Calculated properties

| compound | symmetry | system | theory | volume [Å3/atom] |
|---|---|---|---|---|
| Al2Ga2In2SbAs5 | P1, triclinic | - | PBEsol | 25 |
| β-InSe | - | [11-20] axis strained uniaxially by -1% | r2SCAN+D3(BJ) | 30 |
| ZnHg3SeSTe2 | Amm2, orthorhombic | - | LDA | 28 |
| Co2MoNb | Cmmm, orthorhombic | - | LAK | 14 |